First-principles data

| Crystal | Space group | Case | Theory | Remark | Result | observed |
|---|---|---|---|---|---|---|
| B2 Ba2 Co1 O6 | C2/m | for T = 600 K | r2SCAN+U | - | a-axis lattice thermal conductivity of a single 100 nm grain 1.4 W/(m K); lattice contribution to the thermal conductivity along b within one grain of size 100 nm 1.5 W/(m K); lattice contribution to the thermal conductivity along c within one grain of size 100 nm 1.0 W/(m K) | - |
| As1 Sb1 Te3 | C2/m | for T = 300 K | r2SCAN+rVV10 | - | κ-weighted median phonon group velocity for transport along the most conductive direction 1.2 km s⁻¹; median lifetime of heat-carrying phonons along the direction of highest thermal conductivity 8.5 ps | - |
| Hf2 O12 P2 S1 | Cc | - | r2SCAN meta-GGA | - | stiffness matrix element C44 50.4 GPa; stiffness matrix element C55 48.6 GPa; stiffness matrix element C66 46.0 GPa; stiffness matrix element C15 -2.9 GPa; stiffness matrix element C25 -20.0 GPa; stiffness matrix element C35 -12.4 GPa | - |
| O6 Ta2 Ti1 | P4_2/mnm | for T = 300 K | r2SCAN+U | - | Λ_median of heat-carrying phonons 27 nm; median group velocity of heat-carrying phonons 2.8 km s⁻¹; median phonon scattering time for heat-carrying modes 8.2 ps | - |
| Al2 Ba1 O8 Ti2 | P-3 | positive charge carriers (holes) | r2SCAN with spin–orbit coupling | - | Seebeck coefficient at 300 K and a carrier concentration of 1e+18 cm⁻³ 783 μV/K; Seebeck coefficient at 300 K and a carrier concentration of 1e+19 cm⁻³ 584 μV/K; Seebeck coefficient at 300 K and a carrier concentration of 1e+20 cm⁻³ 387 μV/K; Seebeck coefficient at 300 K and a carrier concentration of 1e+21 cm⁻³ 196 μV/K | - |
| Ge1 O1 | Pmn2_1 | - | r2SCAN meta-GGA | - | refractive index for light polarized along the a axis 2.581; n_b 2.320; index of refraction for c-polarized light 2.560 | Ge1 O1 (amorphous): refractive index 1.78 |
| C2 N4 O1 Y2 | C2/c | - | r2SCAN meta-GGA | - | root-mean-square displacement of Y along one axis at 298 K 0.070 Å; root-mean-square displacement of C along one axis at 298 K 0.079 Å; root-mean-square displacement of O along one axis at 298 K 0.077 Å; root-mean-square displacement of N along one axis at 298 K 0.089 Å | - |
| C4H8CuN2O6 | P2_1/c | - | r2SCAN+rVV10 | - | specific heat at constant volume at 298 K 1.00 kJ/(kg K) | - |
| Ag2 O3 Si1 | P2_12_12_1 | positive charge carriers (holes) | r2SCAN with spin–orbit coupling | The undoped crystal's own electrons and holes change the coefficient by 10 μV/K or more up to 10¹⁹ per cm³ at 900 K, and the second set's often at heavier doping and lower temperature too. Those values, of which some even have their sign reversed, hang on the gap, and on giving electrons and holes the same relaxation time. r2SCAN usually makes a gap too narrow. HSE06 gives these bands a gap of 2.00 eV | maximum power factor per unit relaxation time (PF/τ) at 300 K 6.7 ×10¹⁰ W/(m K² s); maximum power factor per unit relaxation time (PF/τ) at 600 K 11 ×10¹⁰ W/(m K² s); maximum power factor per unit relaxation time (PF/τ) at 900 K 14 ×10¹⁰ W/(m K² s) | - |
| Ga2 Ho3 Mn3 Si1 | P-62m | - | r2SCAN meta-GGA | - | phonon cutoff frequency 302 cm-1; mean phonon frequency 148 cm-1; Debye temperature from the first moment of the phonon density of states 284 K; width of the largest phonon bandgap 54 cm-1; E_ZPE 27.6 meV/atom; specific heat at constant volume at 298 K 0.259 kJ/(kg K) | - |
| B2 Ir3 Y1 | P6/mmm | - | r2SCAN meta-GGA | - | ω_p 4.4 eV; rms Fermi velocity 0.57 ×10⁶ m/s; Allen–Dynes logarithmically averaged phonon energy 9.7 meV; coupling-weighted RMS phonon energy 21 meV; EPC constant λ × second moment of the phonon energy ⟨ω²⟩ 420 meV²; phonon energy at 50% of the integrated e-ph coupling strength λ 7.5 meV | - |
| spinel-type HgAl2Se4 | - | free carriers (electrons) | r2SCAN with spin–orbit coupling | - | Seebeck coefficient at 600 K and a carrier concentration of 1e+18 cm⁻³ -255 μV/K; Seebeck coefficient at 600 K and a carrier concentration of 1e+19 cm⁻³ -103 μV/K | - |
| 2H-AuAlO2 | P63/mmc | - | r2SCAN meta-GGA | - | mean Au on-site force constant 195 N/m; mean Al on-site force constant 296 N/m; mean O on-site force constant 254 N/m | - |
| Ag1 La3 S7 Sn1 | P6_3 | positive charge carriers (holes) | r2SCAN with spin–orbit coupling | - | Seebeck coefficient at 300 K and a carrier concentration of 1e+18 cm⁻³ 577 μV/K; Seebeck coefficient at 300 K and a carrier concentration of 1e+19 cm⁻³ 381 μV/K; Seebeck coefficient at 300 K and a carrier concentration of 1e+20 cm⁻³ 199 μV/K; Seebeck coefficient at 300 K and a carrier concentration of 1e+21 cm⁻³ 62 μV/K | - |
| B2 Rh5 Sc3 | P4/mbm | - | r2SCAN meta-GGA | - | transition temperature T_c calculated with μ* set to 0.10 0.00 K; transition temperature T_c calculated with μ* set to 0.16 0.00 K | - |
| Ba1 C1 O3 | R3m | - | r2SCAN meta-GGA | - | root-mean-square displacement of Ba along one axis at 298 K 0.097 Å; root-mean-square displacement of C along one axis at 298 K 0.098 Å; root-mean-square displacement of O along one axis at 298 K 0.122 Å | - |
| Fe1 Nb1 Ni2 O6 | R3 | for T = 600 K | r2SCAN+U | - | a-axis lattice thermal conductivity 4.2 W/(m K); κ_lat (b axis) 4.2 W/(m K); c-axis phonon thermal conductivity k_ph 4.2 W/(m K) | - |
| Ca1 O3 Se1 | Pnma | - | r2SCAN meta-GGA | - | lattice vibrational free energy at 50 K 63 meV/atom; lattice vibrational free energy at 100 K 61 meV/atom; lattice vibrational free energy at 200 K 50 meV/atom; lattice vibrational free energy at 298 K 32 meV/atom; lattice vibrational free energy at 600 K -62 meV/atom; lattice vibrational free energy at 1000 K -242 meV/atom | - |
| luzonite-type InGa3P4 | - | - | HSE06 hybrid DFT | - | clamped-ion dielectric permittivity ε(∞) 9.04; n 3.01; optical anisotropy Δn 0.000; below-bandgap Fresnel reflectance 0.251; α_el 30.0 Å³ per formula unit | - |
| F6 In1 Ni1 | P-1 | for T = 300 K | r2SCAN+U | - | a-axis lattice thermal conductivity 4.5 W/(m K); κ_lat (b axis) 4.9 W/(m K); c-axis phonon thermal conductivity k_ph 5.6 W/(m K) | - |
| half-Heusler ScPtSb | F-43m | - | r2SCAN meta-GGA | - | clamped-ion dielectric permittivity ε(∞) 16.0; ε_ion 2.69; n 4.00; optical anisotropy Δn 0.000; below-bandgap Fresnel reflectance 0.360; α_el 12.7 Å³ per formula unit | - |
| N2 O3 Zr3 | Cm | - | r2SCAN meta-GGA | - | highest LO frequency of the IR-active modes 849 cm-1 | - |
| Y2Hf2O7 pyrochlore | - | - | r2SCAN meta-GGA | - | wavenumber of the most intense infrared band 305 cm-1; integrated molar absorption coefficient of the strongest IR band 5900 km/mol; total integrated IR intensity 11571 km/mol; highest LO frequency of the IR-active modes 689 cm-1 | - |
| Cd1 F6 Sn1 | R-3 | free carriers (electrons) | r2SCAN with spin–orbit coupling | - | maximum power factor per unit relaxation time (PF/τ) at 300 K 3.1 ×10¹⁰ W/(m K² s); maximum power factor per unit relaxation time (PF/τ) at 600 K 8.5 ×10¹⁰ W/(m K² s); maximum power factor per unit relaxation time (PF/τ) at 900 K 15 ×10¹⁰ W/(m K² s) | - |